Simulation summary

crystal & symmetry & theory & result & measured \\
\hline
ordered Al0.5In1.5O3 & R3 & DFT-PBE & Hill-averaged shear modulus G_H 72.31 GPa; Hill Young's modulus E_H 189.0 GPa; frequency of the highest optical mode at Γ in the computed cell 607.0 cm-1; mixing enthalpy with respect to R-3c In2O3 and R-3c Al2O3 44.32 meV atom⁻¹; ν_VRH 0.307; polycrystalline longitudinal elastic wave velocity v_l 6.328 km/s & - \\
Ag5Li3 & P3m1 & MACE-MPA-0 (machine-learned potential) & Hill-averaged shear modulus G_H 15.48 GPa; Hill Young's modulus E_H 41.70 GPa; c11 77.57 GPa; c12 47.71 GPa; c13 21.15 GPa; c33 77.28 GPa & - \\
LuGaO3 & R3c & DFT-PBE & Hill-averaged shear modulus G_H 63.58 GPa; Hill Young's modulus E_H 165.2 GPa; c11 279.6 GPa; c12 143.0 GPa; c13 74.72 GPa; c33 163.3 GPa & - \\
N3PY4 & Pm-3m & PET-OMat-S (machine-learned potential) & Hill-averaged shear modulus G_H 86.86 GPa; Hill Young's modulus E_H 210.5 GPa; frequency of the highest optical mode at Γ in the computed cell 406.2 cm-1; ν_VRH 0.212; polycrystalline longitudinal elastic wave velocity v_l 6.733 km/s; speed of sound (shear waves, polycrystal) 4.071 km/s & - \\
HfRe3VZr & P63mc & SevenNet-l3i5 (machine-learned potential) & Hill-averaged shear modulus G_H 9.97 GPa; Hill Young's modulus E_H 29.49 GPa; frequency of the highest optical mode at Γ in the computed cell 329.8 cm-1; mixing enthalpy with respect to P63/mmc Hf2VRe3 and P63/mmc Zr2VRe3 -1.118 meV atom⁻¹; ν_VRH 0.479 & - \\
Cd2S3SeZn2 & Pm & DFT-PBEsol & Hill-averaged shear modulus G_H 22.61 GPa; Hill Young's modulus E_H 60.81 GPa; ν_VRH 0.345 & - \\
Al5InP6 & P31m & GFN1-xTB (tight binding) & Hill-averaged shear modulus G_H 33.36 GPa; Hill Young's modulus E_H 86.28 GPa; frequency of the highest optical mode at Γ in the computed cell 390.8 cm-1; mixing enthalpy with respect to P63mc InP and P63mc AlP -107.8 meV atom⁻¹ & - \\
HfZrCl8 & P2 & PET-OMat-S+D3(BJ) (machine-learned potential) & Hill-averaged shear modulus G_H 6.08 GPa; Hill Young's modulus E_H 15.47 GPa; frequency of the highest optical mode at Γ in the computed cell 392.7 cm-1 & - \\
ordered Mg0.5Zn0.5F2 & Cmmm & DFT-PBE & Hill-averaged shear modulus G_H 41.08 GPa; Hill Young's modulus E_H 107.9 GPa & - \\
CdFe4Hf2MgRe4 & P1 & MACE-MPA-0 (machine-learned potential) & Hill-averaged shear modulus G_H 67.25 GPa; Hill Young's modulus E_H 178.1 GPa; frequency of the highest optical mode at Γ in the computed cell 277.8 cm-1; mixing enthalpy with respect to Pm MgHfRe2Fe2 and Pm CdHfRe2Fe2 -3.006 meV atom⁻¹; ν_VRH 0.324; polycrystalline longitudinal elastic wave velocity v_l 4.462 km/s & - \\
ordered Ga0.8Al0.2As & Cm & SevenNet-0+D3(BJ) (machine-learned potential) & Hill-averaged shear modulus G_H 27.74 GPa; Hill Young's modulus E_H 73.04 GPa; c11 107.7 GPa; c12 48.29 GPa; c13 43.35 GPa; c33 111.7 GPa & - \\
NbO8TaV2 & C222 & SevenNet-l3i5 (machine-learned potential) & Hill-averaged shear modulus G_H 40.89 GPa; Hill Young's modulus E_H 111.9 GPa; frequency of the highest optical mode at Γ in the computed cell 817.1 cm-1; mixing enthalpy with respect to I-4m2 VNbO4 and I-4m2 VTaO4 -0.296 meV atom⁻¹; ν_VRH 0.368; polycrystalline longitudinal elastic wave velocity v_l 6.004 km/s & - \\
lead fluoride & Fm-3m & DFT-PBEsol & Hill-averaged shear modulus G_H 24.08 GPa; Hill Young's modulus E_H 65.47 GPa; c11 113.2 GPa; c12 59.64 GPa; c44 22.44 GPa; ν_VRH 0.359 & shear modulus 22.97 GPa (fluorite, single crystal, 300 K, Hill average of single-crystal constants, ultrasonic pulse), Young's modulus 60.6 GPa (β), C11 88.8 GPa (fluorite, single crystal), C12 47.2 GPa (cubic, single crystal, 300 K), C44 24.54 GPa (cubic, single crystal, 300 K), Poisson's ratio 0.333 (fluorite, 300 K, Hill average of single-crystal elastic constants, ultrasonic pulse) \\
Mg6CdZnO8 & P2/m & DFT-PBEsol & Hill-averaged shear modulus G_H 93.82 GPa; Hill Young's modulus E_H 235.4 GPa; ν_VRH 0.254 & - \\
GeSiSO3 & P1 & MACE-MPA-0 (machine-learned potential) & Hill-averaged shear modulus G_H 23.92 GPa; Hill Young's modulus E_H 56.77 GPa; frequency of the highest optical mode at Γ in the computed cell 910.5 cm-1; mixing enthalpy with respect to I-4 GeSiO4 and I-4 GeSiS4 47.43 meV atom⁻¹; ν_VRH 0.186; polycrystalline longitudinal elastic wave velocity v_l 4.666 km/s & - \\
Al2Ga3InP6 & P3m1 & DFT-PBE & Hill-averaged shear modulus G_H 44.15 GPa; Hill Young's modulus E_H 110.6 GPa; c11 138.3 GPa; c12 47.87 GPa & - \\
BiNaY & I4/mmm & SevenNet-0 (machine-learned potential) & Hill-averaged shear modulus G_H 4.31 GPa; Hill Young's modulus E_H 12.06 GPa; c11 22.27 GPa; c12 20.14 GPa; c13 15.88 GPa; c33 35.40 GPa & - \\
Ge2LuO7Y & C2 & SevenNet-l3i5 (machine-learned potential) & Hill-averaged shear modulus G_H 46.88 GPa; Hill Young's modulus E_H 125.1 GPa; ν_VRH 0.334; polycrystalline longitudinal elastic wave velocity v_l 5.804 km/s; speed of sound (shear waves, polycrystal) 2.899 km/s; θ_D^el 400.8 K & - \\
F2LuSe2Y & R-3m & PET-MAD-S 1.6 (machine-learned potential) & Hill-averaged shear modulus G_H 34.77 GPa; Hill Young's modulus E_H 90.05 GPa; c11 136.8 GPa; c12 44.87 GPa; c13 31.80 GPa; c33 169.0 GPa & - \\
KPPb & Imma & PET-OMat-S (machine-learned potential) & Hill-averaged shear modulus G_H 13.63 GPa; Hill Young's modulus E_H 35.54 GPa; frequency of the highest optical mode at Γ in the computed cell 122.4 cm-1; ν_VRH 0.303; polycrystalline longitudinal elastic wave velocity v_l 3.018 km/s; speed of sound (shear waves, polycrystal) 1.603 km/s & - \\
CdHg3SeTe3 & Cm & PET-OMat-S+D3(BJ) (machine-learned potential) & Hill-averaged shear modulus G_H 11.34 GPa; Hill Young's modulus E_H 31.03 GPa; frequency of the highest optical mode at Γ in the computed cell 162.0 cm-1; mixing enthalpy with respect to Cm Cd4SeTe3 and Cm Hg4SeTe3 -3.549 meV atom⁻¹; ν_VRH 0.368; polycrystalline longitudinal elastic wave velocity v_l 2.734 km/s & - \\
Cs2SnGeBr4Cl2 & Pmmm & PET-OMat-S (machine-learned potential) & Hill-averaged shear modulus G_H 9.96 GPa; Hill Young's modulus E_H 25.88 GPa; frequency of the highest optical mode at Γ in the computed cell 140.3 cm-1 & - \\
Bi3SSb3Se2Te6 & Cm & MACE-MPA-0+D3(BJ) (machine-learned potential) & Hill-averaged shear modulus G_H 18.34 GPa; Hill Young's modulus E_H 46.85 GPa; frequency of the highest optical mode at Γ in the computed cell 187.7 cm-1; mixing enthalpy with respect to R3m BiSbSeTe2 and R3m BiSbSTe2 1.897 meV atom⁻¹ & - \\
CdMg2O6Zn3 & Cm & MACE-MPA-0 (machine-learned potential) & Hill-averaged shear modulus G_H 34.75 GPa; Hill Young's modulus E_H 94.52 GPa; ν_VRH 0.360; polycrystalline longitudinal elastic wave velocity v_l 5.734 km/s; speed of sound (shear waves, polycrystal) 2.683 km/s; θ_D^el 382.6 K & - \\
SnGeSi2O8 & Immm & MACE-MPA-0 (machine-learned potential) & Hill-averaged shear modulus G_H 138.5 GPa; Hill Young's modulus E_H 346.8 GPa; frequency of the highest optical mode at Γ in the computed cell 873.6 cm-1; mixing enthalpy with respect to Cmmm GeSiO4 and Cmmm SnSiO4 24.78 meV atom⁻¹ & - \\
ordered Mg0.4Zn0.6O & R3m & MACE-MPA-0 (machine-learned potential) & Hill-averaged shear modulus G_H 44.75 GPa; Hill Young's modulus E_H 119.9 GPa; c11 202.3 GPa; c12 93.27 GPa; c13 77.33 GPa; c33 219.6 GPa & - \\
ordered Ta0.5Nb0.5As2 & Cm & MACE-MPA-0 (machine-learned potential) & Hill-averaged shear modulus G_H 79.66 GPa; Hill Young's modulus E_H 201.7 GPa; ν_VRH 0.266; polycrystalline longitudinal elastic wave velocity v_l 5.344 km/s; speed of sound (shear waves, polycrystal) 3.018 km/s; θ_D^el 380.3 K & - \\
Sn2GeSiO8 & C2 & SevenNet-0 (machine-learned potential) & Hill-averaged shear modulus G_H 15.12 GPa; Hill Young's modulus E_H 30.65 GPa; frequency of the highest optical mode at Γ in the computed cell 963.4 cm-1 & - \\
GaInS3 & R32 & PET-MAD-S 1.6 (machine-learned potential) & Hill-averaged shear modulus G_H 26.38 GPa; Hill Young's modulus E_H 71.93 GPa; c11 138.5 GPa; c12 81.36 GPa; c13 54.69 GPa; c33 135.8 GPa & - \\
GeNbSiTi & Pmmn & PET-OMat-S (machine-learned potential) & Hill-averaged shear modulus G_H 55.74 GPa; Hill Young's modulus E_H 147.6 GPa & - \\
silicon & - & DFT-PBEsol & Hill-averaged shear modulus G_H 61.22 GPa; Hill Young's modulus E_H 150.8 GPa; c11 156.2 GPa; c12 62.37 GPa; c44 73.18 GPa; ν_VRH 0.232 & shear modulus 63.7 GPa (300 K), Young's modulus 161 GPa (polycrystal, polysilicon), C11 165.7 GPa (cubic, single crystal), C12 63.9 GPa (diamond, single crystal, pure), C44 79.6 GPa (diamond, single crystal, pure), Poisson's ratio 0.22 (diamond, single crystal) \\
ordered CdSe0.8Te0.2 & I-4m2 & PET-OMAD-S+D3(BJ) (machine-learned potential) & Hill-averaged shear modulus G_H 12.68 GPa; Hill Young's modulus E_H 35.26 GPa; c11 76.26 GPa; c12 36.09 GPa; c13 48.56 GPa; c33 61.33 GPa & - \\